r²SCAN+rVV10 gives Y8CuTe4Se3 (R-3m) a Re εr at 633 nm wavelength of -0.26 and an imaginary part of the dielectric function at 633 nm of 5.3.
DFT (r2SCAN) predicts that TaRu2P (Cmcm) has a Re εr at 633 nm wavelength of 5.9 and an imaginary part of the dielectric function at 633 nm of 31.
DFT (r2SCAN) gives Zr2Ni2Cu2InAl (P-4m2) a Re εr at 633 nm wavelength of 2.5 and an imaginary part of the dielectric function at 633 nm of 14.
DFT (r2SCAN) predicts that ErNi4B (P6/mmm) has a Re εr at 633 nm wavelength of -5.5 and an imaginary part of the dielectric function at 633 nm of 27.